{"compound": "BaCdSbF", "space_group": "P4/nmm", "system": "start: r²SCAN", "method": "G0W0@r2SCAN", "minimum direct band gap E_g (G0W0 on r2SCAN) [eV]": 1.07, "difference between the direct and fundamental band gaps (G0W0 from r2SCAN) [eV]": 0.00}
{"compound": "Sn(SeO3)2", "space_group": "P21/c", "system": "start: r²SCAN", "method": "G0W0@r2SCAN", "minimum direct band gap E_g (G0W0 on r2SCAN) [eV]": 6.32, "difference between the direct and fundamental band gaps (G0W0 from r2SCAN) [eV]": 0.27}
{"compound": "RbLaS2", "space_group": "R-3m", "system": "start: r²SCAN", "method": "G0W0@r2SCAN", "minimum direct band gap E_g (G0W0 on r2SCAN) [eV]": 4.36, "difference between the direct and fundamental band gaps (G0W0 from r2SCAN) [eV]": 0.26}